Computed values

compound & symmetry & case & functional & remark & result \\
\hline
MoSi$_7$C$_8$ & I$\bar{4}$m2 & Si-site Ga (Ga$_\text{Si}$) (site 2 of 2), 1 of 14 replaced & HISS & - & near-Fermi-level density of states (DOS, window half-width ≈ 0.4 eV) 0.003 states/eV per atom; net magnetic moment of the simulation cell (spin only) 3 Bohr magnetons; maximum atom-resolved spin moment 1.207 Bohr magnetons \\
Sr$_4$Zn & Pm$\bar{3}$m & - & optB88-vdW & - & near-Fermi-level density of states (DOS, window half-width ≈ 0.4 eV) 1.256 states/eV per atom \\
MgZrGa$_2$ & P4/mmm & Ga-site Si (Si$_\text{Ga}$), 1 of 16 replaced & DFT-PBEsol & - & near-Fermi-level density of states (DOS, window half-width ≈ 0.4 eV) 0.344 states/eV per atom \\
IrRh$_6$Zn & P4/mmm & neutral Zn antisite on the Rh site (Zn$_\text{Rh}$) (next to 2 Ir, 8 Rh and 2 Zn), calculated in a cell of 32 atoms & DFT-PBEsol & - & near-Fermi-level density of states (DOS, window half-width ≈ 0.4 eV) 1.078 states/eV per atom \\
Nb$_2$CSb & R$\bar{3}$m & - & BLYP & - & near-Fermi-level density of states (DOS, window half-width ≈ 0.4 eV) 0.665 states/eV per atom \\
Y$_2$Pt$_4$InGa$_3$ & P$\bar{4}$m2 & - & DFT-PBEsol & - & near-Fermi-level density of states (DOS, window half-width ≈ 0.4 eV) 0.484 states/eV per atom \\
ZrCu$_5$Al$_7$ & C2 & neutral Cu antisite on the Al site (Cu$_\text{Al}$) (next to 6 Al and 4 Cu), calculated in a cell of 26 atoms & DFT-HSE06 & - & near-Fermi-level density of states (DOS, window half-width ≈ 0.4 eV) 0.216 states/eV per atom \\
VSe$_5$ & - & vanadium-site Mo (Mo$_\text{V}$) in a sheet, 1 of 6 replaced & TM & doubtful & near-Fermi-level density of states (DOS, window half-width ≈ 0.4 eV) 0.274 states/eV per atom \\
SrCa$_3$Zn$_2$ & P4mm & Zn-site Al (Al$_\text{Zn}$) (next to 4 Ca and 4 Sr), 1 of 8 replaced & DFT-PBEsol & - & near-Fermi-level density of states (DOS, window half-width ≈ 0.4 eV) 0.816 states/eV per atom \\
CeNiB$_4$ & I4/mmm & Ce-site Ba (Ba$_\text{Ce}$) (21-fold site), 1 of 4 replaced & DFT-PBEsol & - & near-Fermi-level density of states (DOS, window half-width ≈ 0.4 eV) 0.892 states/eV per atom \\
MgPd$_2$Zn & P4/mmm & neutral Mg-site vacancy (V$_\text{Mg}$), calculated in a cell of 32 atoms & DFT-PBEsol & - & near-Fermi-level density of states (DOS, window half-width ≈ 0.4 eV) 0.247 states/eV per atom \\
Ta$_5$GaSi$_2$ & I4/mcm & - & r2SCAN+SOC & - & near-Fermi-level density of states (DOS, window half-width ≈ 0.4 eV) 0.230 states/eV per atom \\
alpha-SnO & P4/nmm & - & DFT-PBEsol & - & near-Fermi-level density of states (DOS, window half-width ≈ 0.4 eV) 0.053 states/eV per atom \\
HfTi$_2$Co$_2$Li$_3$ & Ama2 & - & DFT-r2SCAN & - & near-Fermi-level density of states (DOS, window half-width ≈ 0.4 eV) 0.698 states/eV per atom; mixing enthalpy with respect to P$\bar{6}$2m Hf$_3$Co$_2$Li$_3$ and P$\bar{6}$2m Ti$_3$Co$_2$Li$_3$ 13.91 meV per atom \\
VW$_2$B$_2$ & P4/mbm & vanadium-site Ti (Ti$_\text{V}$), 1 of 6 replaced & DFT-PBEsol & - & near-Fermi-level density of states (DOS, window half-width ≈ 0.4 eV) 0.447 states/eV per atom \\
Ta4NbW11 & P-4m2 & neutral W vacancy (site 1 of 7), 32-atom cell & DFT-r2SCAN & - & near-Fermi-level density of states (DOS, window half-width ≈ 0.4 eV) 0.566 states/eV per atom \\